Simulation summary

Compound & Case & Functional & Remark & Result \\
\hline
polar orthorhombic (Pca21) Hf0.5Zr0.5O2 with Ga on 12.5% of the cation sites and compensating vacancies on 3.12% of the O sites & (001) film at 0% biaxial strain, one quasi-random Hf14Zr14Ga4O62 cell & r²SCAN+rVV10 & - & mean Born effective charge of Ga 3.44 e; mean Born effective charge of Hf 5.16 e; mean Born effective charge of Zr 5.25 e; mean Born effective charge of O -2.57 e \\
aqueous [In(C2H3N3)2(H2O)4]³⁺ & octahedral, singlet, ligand bound by 2 ring N, protonated at ring N ×2; ligand, in any protonation state: 1,2,4-triazole & ωB97M-V/SMD//B3LYP-D4 with 12 explicit outer waters & - & total intrinsic atomic orbital charge on the outer waters 0.64 e \\
Si$_2$Cl$_6$ on fluorinated monoclinic ZrO$_2$(-111) with 18.0 F/nm² & undissociated, 0.75 molecules/nm² & rev-vdW-DF2//r²SCAN+rVV10 & not checked against measurements; the surface is metastable, as it has a lower form & adsorption energy (negative if bound) -0.42 eV \\
gas-phase dissociative electron attachment e⁻ + Mo(CO)2(PMe3) → Mo(CO)(PMe3)⁻ + CO & - & ωB97M-V//ωB97X-D3(BJ) & not checked against measurements; far from the other functionals; a ground state's spin is unsure; spin-contaminated & thermochemical threshold energy at 0 K 1.84 eV \\